A Ga atom (bonded to 3 O; to 4 O without the defect; 1.34 Å from the defect) at an O vacancy holding one H (charge -1; as H on metal; the missing O was bonded to 1 In, 2 Ga and 1 Zn; nearest metals Ga at 1.3 Å, In at 1.7 Å, Zn at 2.7 Å, Ga at 3.1 Å and Zn at 3.3 Å) in a-In–Ga–Zn–O with cation ratio In:Ga:Zn = 2:1:3 was studied in DFT-r2SCAN (remark: such values missed their lab check; a learned potential made the glass; metals trap two of the electrons, and in HSE06 such forms are almost never as stable as charge +1), where its quadrupole coupling C_Q of ⁷¹Ga equals 17.4 MHz and its field-gradient asymmetry η equals 0.85. Bis(tert-butylimido)bis(dimethylamido)molybdenum adsorbed on methyl-functionalized amorphous SiO2 (model of SiOCH) with 2.8 Si-CH3/nm² and 1.4 OH/nm² (1.45 nm² cell, gas at 10 Pa) was studied in transition-state theory on ωB97M-V//r2SCAN+rVV10 (remark: not checked against measurements; one patch of a glass that a learned potential made; the slab may have a lower form), where its log10 of the equilibrium fractional coverage by the intact molecule, ignoring reactions (250 °C) equals -6.3. Ruddlesden-Popper-type Sr2TiO4 ((001) film at +1% biaxial strain, space group I4/mmm) was studied in r2SCAN+rVV10 (remark: not checked against measurements), where its mean bond length of Sr equals 2.667 Å, its shortest bond of Sr equals 2.458 Å, its effective coordination number of Sr equals 8.6, its largest displacement of Sr from its ideal site equals 0.03 Å, its mean bond length of Ti equals 1.963 Å and its shortest bond of Ti equals 1.957 Å. Within PBEsol ΔSCF on r2SCAN+rVV10 geometries, an N atom (bonded to 2 C and Zr, and to Si of the surface; one of 2 alike) of intact adsorbed ZrCp(NMe2)3 on clean (100) surface of silicon with p(2×2) ordering of buckled dimers (coverage 0.85 per nm²) (remark: not checked against measurements; partly dissociated, with a bond stretched by over 18%) is found to have a core-level N 1s binding-energy shift (relative to N bonded to 2 C and Zr in gaseous ZrCp(NMe2)3) of 1.32 eV. Within r2SCAN on r2SCAN+rVV10 geometries, 2H-MoTe2 (P63/mmc) with Re on 4.17% of the Mo sites (5.4×10²⁰ cm⁻³) (bulk layered crystal, periodic array of neutral dopants, at the undoped r2SCAN+rVV10 lattice, site symmetry mm2, no spin-orbit coupling) (remark: not checked against measurements; another form is close in energy, and other methods may prefer it) is found to have an energy of the conduction valley at K relative to the band edge (undoped host) of 0.139 eV, a change on doping in the energy of the conduction valley at K relative to the band edge of -0.029 eV, a depth of the valence valley at K below the valence band edge (undoped host) of 0.071 eV and a change on doping in the depth of the valence valley at K below the valence band edge of -0.012 eV. Within PBE0-D3(BJ)//ωB97X-D3(BJ), the product complex of the gas-phase ligand exchange NbI5 + Al(CH3)3 → Nb(CH3)I4 + Al(CH3)2I (singlet) (remark: not checked against measurements) is found to have an enthalpy at 298 K relative to the separated reactants of -102.4 kJ/mol. Within DFT-PBEsol, polar orthorhombic (Pca21) ZrO2 with Lu on 6.25% of the cation sites and compensating vacancies on 1.56% of the O sites ((001) film at +2% biaxial strain, one quasi-random Zr30Lu2O63 cell, single domain, axis 1 the long one and 3 along the polarization as counted from fluorite) (remark: not checked against measurements) is found to have a piezoelectric constant d33,f of a clamped film (along its normal) of -5.88 pm/V. Within PBE0-D3(BJ)//ωB97X-D3(BJ), the gas-phase dissociative ionization e⁻ + La(iPr-fmd)2 → La(iPr-fmd) + iPr-fmd⁺ (rearranged) + 2 e⁻ (iPr-fmd: N,N'-diisopropylformamidinato) (remark: not checked against measurements; a ground state's spin is unsure) is found to have a thermochemical threshold energy at 0 K of 10.47 eV. gaseous RuCp2 (name: bis(cyclopentadienyl)ruthenium) was studied in ωB97M-V//ωB97X-D3(BJ), where its change in the cation's energy on relaxing from the neutral's geometry equals -0.20 eV. Within harmonic transition-state theory on RPBE//rev-vdW-DF2, the elementary step SiBr2I2* + * → SiBrI2* + Br* on C54-TiSi2(111) with Si termination (remark: the path may rise further; only an estimate, as no saddle converged; further bonds break past the saddle; the reactant is unbound in this method, so this means little) is found to have a log10 of the forward rate constant in s⁻¹ (200 °C) of 7.9, a log10 of the forward rate constant in s⁻¹ (300 °C) of 8.8 and a log10 of the forward rate constant in s⁻¹ (400 °C) of 9.4. Within r2SCAN+rVV10, a free-standing (111) slab of polar orthorhombic (Pca21) HfO2 with 5 cation layers (polar axis c, with 1 × (O replaced by N on the positive face and O replaced by F on the negative face) per 45 Å² cell) (remark: not checked against measurements) is found to have a mean bond length in cation layer 1 (counted from the polarization's positive face) of 2.113 Å, a mean bond length in cation layer 2 (counted from the polarization's positive face) of 2.143 Å, a mean bond length in cation layer 3 (counted from the polarization's positive face) of 2.130 Å, a mean bond length in cation layer 4 (counted from the polarization's positive face) of 2.130 Å and a mean bond length in cation layer 5 (counted from the polarization's positive face) of 2.106 Å. Within B2GP-PLYP-D3(BJ)//ωB97X-D3(BJ), the gas-phase ion-pair dissociation e⁻ + Ga(GeH3)Cl2 → Ga(GeH3)Cl⁺ (rearranged) + Cl⁻ + e⁻ (remark: not checked against measurements) is found to have a thermochemical threshold energy at 0 K of 7.03 eV. the reaction W(cyclo[CCHCHCHCHCH])(C6H6)* → W(C6H6)* + cyclo[CCHCHCHCHCH]* on Si-terminated tetragonal WSi2(112) was studied in r2SCAN+rVV10//rev-vdW-DF2 (remark: the same calculation in rev-vdW-DF2 missed its lab check), where its activation barrier from the adsorbed reactant equals 0.18 eV. Within DFT-PBEsol, the band of the torsion of CH3 bonded to N (mixed with the skeletal bend at Hf bonded to three N and Si; motion of the slab's own bonds; 4 modes per cell) at the reacting site after the step Si-H* + Hf(NMe2)4 → Si-Hf(NMe2)3* + HNMe2 on H:Si0.5Ge0.5(100)-2×1 with both atoms of every dimer singly H-terminated (1.2 nm² cell) (remark: not checked against measurements; one random arrangement of the alloy; the product may have lower forms) is found to have an infrared intensity (per cell, field normal to the surface) of 12 km/mol. conversion of the ring species cyclo[C(O)CHCHCHCHCHCHCH]* to cyclo[C(O)CCHCHCHCHCHCH]* with release of H* onto Cu(111) was studied in rev-vdW-DF2, where its C-H distance in the transition state (breaking bond) equals 1.79 Å, its magnitude of the transition state's imaginary frequency (rigid slab) equals 989 cm-1, its net Bader charge on the adsorbate in the transition state equals -1.02 e and its zero-point correction to the forward barrier equals -0.19 eV. A surface Rh atom (bonded to H and 9 Rh, and to Si of the adsorbate; 0.1 Å above the adsorbate-free surface's top heavy atom; one of 3 alike) beside reacted SiH3(NMe2) (split into C2H6NSi (on Rh) and 3 × H (on Rh)) on bare Rh(111) slab (coverage 1.01 per nm²) was studied in r2SCAN on r2SCAN+rVV10 geometries (remark: other products may be lower), where its Bader charge of Rh (ground state) equals -0.34 e and its Bader charge of Rh (with the core hole, counting its charge) equals -0.38 e. the gas-phase dissociative ionization e⁻ + CuCl(CNMe) → CuCl⁺ + CNMe + 2 e⁻ (CNMe: methyl isocyanide) was studied in r2SCAN-D4//ωB97X-D3(BJ) (remark: not checked against measurements), where its thermochemical threshold energy at 0 K equals 12.50 eV. Within DD-RSH-CAM, a substitutional S impurity at the O site in B-Ta2O5 (on the 4e site with 2 Ta neighbours at a mean 1.91 Å) (remark: this charge state isn't settled) is found to have a distance from the S atom to its nearest neighbour, Ta (charge -2) of 2.32 Å and a displacement of the S atom from the lattice site (charge -2) of 0.73 Å. a substrate-free (010) film of beta-Ga2O3 (C2/m) made up of 10 cationic layers (indexed on a 12.2 × 3.0 × 5.8 Å cell, with 4 H2O taken up on each face per 69 Å² cell) was studied in r2SCAN+rVV10 (remark: this method missed its lab check), where its surface energy (mean of both faces, relative to the crystal and free H2O at 0 K) equals 0.1 J/m2 and its energy change from the bare film (per H2O taken up, negative if favorable) equals -1.782 eV. Within r2SCAN+rVV10, the reaction HfI4 → HfI3* + I* at a full inhibitor layer of pyridine (bound by pyridine → C5H4N* + ½ H2; 4.7 per nm²), less one molecule per cell, on W(110) (clean surface) (1.48 nm² cell) (remark: not checked against measurements; the inhibitors move aside, over an unknown barrier) is found to have a reaction energy (from the separated reactants to the adsorbed products) of -3.10 eV. Within HSE06 ΔSCF on r2SCAN geometries, an In atom (with a share of the trapped electrons; neighbours O at 2.10, 2.33 and 2.34 Å; nearest metal Zn at 3.21 Å; 2.38 Å from the defect) at interstitial H (charge -1; as a hydroxyl; nearest metals In at 2.4 Å, Zn at 2.5 Å, In at 2.6 Å, Zn at 2.6 Å and Ga at 3.5 Å) in amorphous In-Ga-Zn oxide (In:Ga:Zn = 1:1:4) (remark: not checked against measurements; a learned potential made the glass; it may ionize in a larger cell; metals trap two of the electrons, and in HSE06 such forms are almost never as stable as charge +1; without the cell's charged background, about 0.2 eV higher per unit of positive charge) is found to have a core-level In 3d binding-energy shift (relative to its element's mean in the defect-free film) of -0.86 eV. Within optB88-vdW//r2SCAN+rVV10, 1,3-dimethylimidazol-2-ylidene adsorbed on a-Si3N4 with 4.3 NH2/nm² and 4.3 NH/nm² (1.16 nm² cell) (remark: not checked against measurements; one patch of a glass that a learned potential made; the slab has a lower form) is found to have a molecular adsorption energy (negative if bound) of -1.07 eV. gaseous Al(N(CH3)2)I2 (10 Pa in 100 Pa of N2) was studied in unimolecular rate theory on ωB97M(2)//PBE0-D3(BJ) (remark: the same calculation in ωB97M-V missed its lab check on main-group rates), where its log10 of the total one-step unimolecular decomposition rate in s⁻¹ (100 °C) equals -10.5, its log10 of the total one-step unimolecular decomposition rate in s⁻¹ (200 °C) equals -5.4, its log10 of the total one-step unimolecular decomposition rate in s⁻¹ (300 °C) equals -2.1, its log10 of the total one-step unimolecular decomposition rate in s⁻¹ (400 °C) equals 0.3 and its temperature at which the total one-step unimolecular decomposition rate reaches 0.01 s⁻¹ equals 305 °C. one Ni atom adsorbed on 4% biaxially tensile-strained free-standing pristine monolayer 1H-WSe2 (at the transition state for passing through) was studied in r2SCAN+rVV10, where its distance from the sheet's mid-plane equals 0.00 Å, its Bader charge of Ni equals -0.01 e, its Hirshfeld moment of Ni equals 0.00 μB, its net spin moment equals 0 μB, its shortest Ni-W distance equals 2.30 Å and its shortest Ni-Se distance equals 2.57 Å.